Computed values

With rev-vdW-DF2//r²SCAN+rVV10, we obtain for the reaction Al* + 3 F* + TMEDA(g) → Al vacancy + AlF3(TMEDA)(g) (TMEDA = tetramethylethylenediamine) at a top Al atom (originally bonded to 6 F) on α-AlF3(01-12) at its sixfold site (1.92 nm² cell) (remark: not checked against measurements) an overall reaction energy per removed atom of 2.82 eV.

With HSE06-D3(BJ)//r²SCAN+rVV10, we obtain for the reaction Zr* + 4 F* + HNMe2(g) → Zr vacancy + ZrF3(NMe2)(g) + HF(g) at a top Zr atom (originally bonded to 6 F; already out on the surface, 6.4 Å from its lattice site) on m-ZrO₂(1̄11) fluorinated to 18.0 F per nm² (after surface restructuring, in a cell of 1.33 nm²) (remark: r2SCAN+rVV10 missed its lab check on which materials etch; the surface has many rebuilt forms, and lower ones may exist; the surface is metastable, as it has a lower form) an overall reaction energy per removed atom of 3.52 eV.